Relaxed structures from a DFT study of SiF2CH3 adsorbed on Pt(111)

They can include metastable forms and reference structures, such as a clean host or a free molecule. Learned potentials proposed many of the starting structures, and made any amorphous part.

A slab (CF2H3Pt76Si), relaxed in rev-vdW-DF2 with the first 38 atoms held:
83
Lattice="12.1874 0 0 -6.0937 10.5546 0 0 0 25" pbc="T T F"
Pt 0 0 6
Pt 4.811 0.555 6
Pt 9.622 1.111 6
Pt 2.245 1.667 6
Pt 7.056 2.222 6
Pt -0.321 2.777 6
Pt 4.49 3.333 6
Pt 9.301 3.889 6
Pt 1.924 4.444 6
Pt 6.735 5 6
Pt -0.641 5.555 6
Pt 4.169 6.111 6
Pt -3.207 6.666 6
Pt 1.604 7.222 6
Pt 6.414 7.777 6
Pt -0.962 8.333 6
Pt 3.849 8.888 6
Pt -3.528 9.444 6
Pt 1.283 9.999 6
Pt 3.207 0.37 8.283
Pt 8.018 0.926 8.283
Pt 0.641 1.481 8.283
Pt 5.452 2.037 8.283
Pt 10.263 2.592 8.283
Pt 2.886 3.148 8.283
Pt 7.697 3.703 8.283
Pt 0.321 4.259 8.283
Pt 5.132 4.814 8.283
Pt -2.245 5.37 8.283
Pt 2.566 5.925 8.283
Pt 7.377 6.481 8.283
Pt 0 7.036 8.283
Pt 4.811 7.592 8.283
Pt -2.566 8.147 8.283
Pt 2.245 8.703 8.283
Pt -5.132 9.258 8.283
Pt -0.321 9.814 8.283
Pt 4.49 10.369 8.283
Pt 1.608 0.186 10.541
Pt 6.42 0.735 10.541
Pt 11.23 1.295 10.54
Pt 3.855 1.856 10.541
Pt 8.662 2.402 10.54
Pt 1.293 2.967 10.541
Pt 6.097 3.516 10.543
Pt -1.28 4.072 10.541
Pt 8.334 5.184 10.54
Pt 0.968 5.737 10.543
Pt -1.602 6.848 10.54
Pt -4.173 7.958 10.541
Pt 0.652 8.509 10.54
Pt 5.456 9.07 10.543
Pt -1.921 9.626 10.539
Pt 2.893 10.173 10.539
Pt 3.54 4.643 10.567
Pt 5.76 6.292 10.568
Pt 3.223 7.389 10.569
Pt 0.01 0.007 12.836
Pt 4.821 0.559 12.833
Pt 9.631 1.12 12.833
Pt 2.254 1.673 12.834
Pt 7.066 2.226 12.834
Pt -0.313 2.784 12.832
Pt 4.499 3.331 12.835
Pt 9.313 3.894 12.831
Pt 1.93 4.446 12.837
Pt 6.754 5.004 12.834
Pt -0.632 5.563 12.835
Pt -3.196 6.673 12.833
Pt 1.607 7.232 12.835
Pt 6.43 7.788 12.836
Pt -0.956 8.341 12.832
Pt 3.856 8.903 12.834
Pt -3.516 9.452 12.832
Pt 1.293 10.004 12.834
Pt 4.181 6.115 13.012
Si 4.236 6.053 15.32
F 5.759 6.1 15.842
F 3.669 4.642 15.852
H 2.23 7.368 15.907
H 3.69 8.394 15.889
C 3.295 7.409 16.176
H 3.398 7.282 17.265

A slab (CF2H3Pt76Si), relaxed in rev-vdW-DF2 with the first 38 atoms held:
83
Lattice="12.1874 0 0 -6.0937 10.5546 0 0 0 25" pbc="T T F"
Pt 0 0 6
Pt 4.811 0.555 6
Pt 9.622 1.111 6
Pt 2.245 1.667 6
Pt 7.056 2.222 6
Pt -0.321 2.777 6
Pt 4.49 3.333 6
Pt 9.301 3.889 6
Pt 1.924 4.444 6
Pt 6.735 5 6
Pt -0.641 5.555 6
Pt 4.169 6.111 6
Pt -3.207 6.666 6
Pt 1.604 7.222 6
Pt 6.414 7.777 6
Pt -0.962 8.333 6
Pt 3.849 8.888 6
Pt -3.528 9.444 6
Pt 1.283 9.999 6
Pt 3.207 0.37 8.283
Pt 8.018 0.926 8.283
Pt 0.641 1.481 8.283
Pt 5.452 2.037 8.283
Pt 10.263 2.592 8.283
Pt 2.886 3.148 8.283
Pt 7.697 3.703 8.283
Pt 0.321 4.259 8.283
Pt 5.132 4.814 8.283
Pt -2.245 5.37 8.283
Pt 2.566 5.925 8.283
Pt 7.377 6.481 8.283
Pt 0 7.036 8.283
Pt 4.811 7.592 8.283
Pt -2.566 8.147 8.283
Pt 2.245 8.703 8.283
Pt -5.132 9.258 8.283
Pt -0.321 9.814 8.283
Pt 4.49 10.369 8.283
Pt 1.609 0.191 10.54
Pt 6.416 0.737 10.54
Pt 11.235 1.302 10.541
Pt 3.851 1.852 10.541
Pt 8.661 2.406 10.541
Pt 6.087 3.518 10.541
Pt -1.278 4.072 10.544
Pt 8.339 5.182 10.54
Pt 5.769 6.293 10.54
Pt -1.594 6.843 10.54
Pt 3.21 7.405 10.543
Pt -4.166 7.96 10.539
Pt 0.648 8.508 10.54
Pt 5.457 9.075 10.541
Pt -1.92 9.625 10.541
Pt 2.891 10.184 10.54
Pt 1.294 2.98 10.567
Pt 3.514 4.626 10.569
Pt 0.976 5.726 10.567
Pt 0.008 0.009 12.835
Pt 4.819 0.565 12.834
Pt 9.629 1.121 12.832
Pt 2.254 1.667 12.829
Pt 7.066 2.23 12.832
Pt -0.313 2.781 12.839
Pt 4.504 3.34 12.84
Pt 9.309 3.898 12.834
Pt 6.745 5.007 12.834
Pt -0.641 5.569 12.834
Pt 4.185 6.123 12.833
Pt -3.203 6.677 12.832
Pt 1.609 7.24 12.836
Pt 6.425 7.788 12.832
Pt -0.954 8.343 12.833
Pt 3.858 8.899 12.834
Pt -3.519 9.449 12.834
Pt 1.292 10.011 12.832
Pt 1.932 4.455 13.012
Si 1.935 4.551 15.319
F 3.258 5.312 15.838
F 0.712 5.464 15.84
H 2.679 2.27 15.904
H 0.897 2.398 15.932
C 1.833 2.912 16.19
H 1.864 3.084 17.277

A slab (CF2H3Pt76Si), relaxed in rev-vdW-DF2 with the first 38 atoms held:
83
Lattice="12.1874 0 0 -6.0937 10.5546 0 0 0 25" pbc="T T F"
Pt 0 0 6
Pt 4.811 0.555 6
Pt 9.622 1.111 6
Pt 2.245 1.667 6
Pt 7.056 2.222 6
Pt -0.321 2.777 6
Pt 4.49 3.333 6
Pt 9.301 3.889 6
Pt 1.924 4.444 6
Pt 6.735 5 6
Pt -0.641 5.555 6
Pt 4.169 6.111 6
Pt -3.207 6.666 6
Pt 1.604 7.222 6
Pt 6.414 7.777 6
Pt -0.962 8.333 6
Pt 3.849 8.888 6
Pt -3.528 9.444 6
Pt 1.283 9.999 6
Pt 3.207 0.37 8.283
Pt 8.018 0.926 8.283
Pt 0.641 1.481 8.283
Pt 5.452 2.037 8.283
Pt 10.263 2.592 8.283
Pt 2.886 3.148 8.283
Pt 7.697 3.703 8.283
Pt 0.321 4.259 8.283
Pt 5.132 4.814 8.283
Pt -2.245 5.37 8.283
Pt 2.566 5.925 8.283
Pt 7.377 6.481 8.283
Pt 0 7.036 8.283
Pt 4.811 7.592 8.283
Pt -2.566 8.147 8.283
Pt 2.245 8.703 8.283
Pt -5.132 9.258 8.283
Pt -0.321 9.814 8.283
Pt 4.49 10.369 8.283
Pt 1.608 0.184 10.54
Pt 6.42 0.745 10.541
Pt 11.228 1.291 10.54
Pt 3.858 1.855 10.541
Pt 8.662 2.405 10.543
Pt 1.285 2.961 10.541
Pt -1.288 4.072 10.54
Pt 3.533 4.625 10.543
Pt 0.964 5.736 10.54
Pt -1.607 6.847 10.541
Pt 3.216 7.398 10.539
Pt -4.167 7.959 10.544
Pt 0.645 8.515 10.539
Pt 5.459 9.061 10.54
Pt -1.92 9.629 10.541
Pt 2.892 10.178 10.541
Pt 6.105 3.533 10.567
Pt 8.326 5.18 10.568
Pt 5.789 6.278 10.569
Pt 0.009 0.007 12.833
Pt 4.818 0.561 12.835
Pt 9.631 1.115 12.833
Pt 2.252 1.673 12.832
Pt 7.064 2.219 12.833
Pt -0.309 2.782 12.831
Pt 4.497 3.334 12.839
Pt 9.319 3.892 12.836
Pt 1.934 4.451 12.834
Pt -0.63 5.561 12.833
Pt 4.171 6.12 12.83
Pt -3.191 6.677 12.834
Pt 1.609 7.23 12.832
Pt 6.42 7.79 12.839
Pt -0.951 8.341 12.832
Pt 3.858 8.893 12.834
Pt -3.519 9.45 12.835
Pt 1.293 10.001 12.833
Pt 6.747 5.004 13.012
Si 6.823 4.956 15.319
F 6.795 3.432 15.844
F 8.232 5.539 15.842
H 4.48 5.494 15.892
H 5.509 6.955 15.927
C 5.465 5.886 16.184
H 5.591 5.771 17.272

A slab (CF2H3Pt76Si), relaxed in rev-vdW-DF2 with the first 38 atoms held:
83
Lattice="12.1874 0 0 -6.0937 10.5546 0 0 0 25" pbc="T T F"
Pt 0 0 6
Pt 4.811 0.555 6
Pt 9.622 1.111 6
Pt 2.245 1.667 6
Pt 7.056 2.222 6
Pt -0.321 2.777 6
Pt 4.49 3.333 6
Pt 9.301 3.889 6
Pt 1.924 4.444 6
Pt 6.735 5 6
Pt -0.641 5.555 6
Pt 4.169 6.111 6
Pt -3.207 6.666 6
Pt 1.604 7.222 6
Pt 6.414 7.777 6
Pt -0.962 8.333 6
Pt 3.849 8.888 6
Pt -3.528 9.444 6
Pt 1.283 9.999 6
Pt 3.207 0.37 8.283
Pt 8.018 0.926 8.283
Pt 0.641 1.481 8.283
Pt 5.452 2.037 8.283
Pt 10.263 2.592 8.283
Pt 2.886 3.148 8.283
Pt 7.697 3.703 8.283
Pt 0.321 4.259 8.283
Pt 5.132 4.814 8.283
Pt -2.245 5.37 8.283
Pt 2.566 5.925 8.283
Pt 7.377 6.481 8.283
Pt 0 7.036 8.283
Pt 4.811 7.592 8.283
Pt -2.566 8.147 8.283
Pt 2.245 8.703 8.283
Pt -5.132 9.258 8.283
Pt -0.321 9.814 8.283
Pt 4.49 10.369 8.283
Pt 1.608 0.18 10.541
Pt 6.418 0.74 10.54
Pt 11.231 1.303 10.541
Pt 3.85 1.848 10.54
Pt 8.669 2.411 10.539
Pt 1.285 2.962 10.543
Pt 6.096 3.517 10.541
Pt 3.522 4.629 10.54
Pt 8.344 5.183 10.542
Pt 5.774 6.293 10.54
Pt 3.204 7.404 10.54
Pt -4.16 7.954 10.541
Pt 0.644 8.516 10.544
Pt 5.456 9.072 10.54
Pt -1.918 9.619 10.54
Pt 2.891 10.186 10.541
Pt -1.27 4.09 10.567
Pt 0.949 5.738 10.567
Pt -1.59 6.835 10.568
Pt 0.008 0.006 12.834
Pt 4.82 0.568 12.832
Pt 9.63 1.119 12.835
Pt 2.253 1.674 12.834
Pt 7.063 2.231 12.832
Pt -0.314 2.779 12.839
Pt 4.502 3.341 12.831
Pt 9.305 3.891 12.829
Pt 1.941 4.449 12.834
Pt 6.744 5.01 12.835
Pt 4.18 6.119 12.833
Pt -3.204 6.678 12.839
Pt 1.619 7.233 12.835
Pt 6.42 7.788 12.832
Pt -0.958 8.351 12.834
Pt 3.859 8.898 12.832
Pt -3.521 9.452 12.833
Pt 1.293 10.009 12.834
Pt -0.632 5.565 13.011
Si -0.569 5.635 15.318
F 0.933 5.381 15.843
F -0.935 7.117 15.838
H -1.407 3.397 15.935
H 9.453 4.592 15.889
C -1.688 4.43 16.186
H -1.594 4.576 17.273
